[DFT (PBEsol)] TiSe2 (titanium diselenide), nanosheet (remark: doubtful): WF = 5.4 eV